First-principles data

1. (103)-oriented TiPd2 surface (I4/mmm, tetragonal): PBEsol E_surf 2.0 J/m2
2. SrCu2SnSe4 (I-4): HSE06 computed band gap 0.9 eV
3. Cd2SnGeP4 (I-4), (103) surface: r2SCAN+rVV10 E_surf 0.9 J/m2
4. Li2IrO3 (lithium iridate) (P-1, triclinic): r²SCAN E_f -1.5 eV atom⁻¹
5. (001)-oriented Rh2Pt surface (Pnma, orthorhombic): RPA, on RPBE's structures CO adsorption energy (RPA) -1.60 eV
6. Ag2HgSnSe2S2 (C2, monoclinic): HSE06+D3 volume 25 Å³/atom
7. ScRh3Si2 (P6/mmm, hexagonal): r²SCAN B0 196 GPa
8. (11-20)-oriented K2TiTeO6 surface (R3, rhombohedral): HSE06, as a correction to r2SCAN+rVV10 (remark: a learned potential puts a cut that couldn't be used 0.24 J/m² lower) IP (HSE06) 7.57 eV, electron affinity χ calculated with HSE06 3.39 eV
9. SrAg2Al3 (P6/mmm, hexagonal): r²SCAN modulus of rigidity (G) 51 GPa, Young modulus 125 GPa
10. (10-10)-oriented BiInO2 surface (P63/mmc, hexagonal): r²SCAN E_surf 0.7 J/m2
11. RaIr2O6 (P-31m, trigonal): r²SCAN volume 16 Å³/atom
12. Ca3PdV4(PO4)8 (C2/m, monoclinic): r2SCAN+U modulus of rigidity (G) 59 GPa, Young modulus 143 GPa
13. Sr2Ti3O8 (C2/m, monoclinic), Al atom occupying a Ti lattice site (AlTi): derived from HSE06, and from the study of a defect (r2SCAN, against HSE06's band edges) ΔE between dopant acceptor level EA and nearest band edge 1.17 eV
14. YAuO2 (R-3m): r²SCAN computed direct band gap 3.06 eV
15. Al2CS (Pna21): r²SCAN volume 15 Å³/atom
16. α-lanthanum sesquisulfide: r2SCAN+rVV10 lowest zone-centre optical mode frequency 50 1/cm, ω_max(Γ) with LO–TO splitting 318 1/cm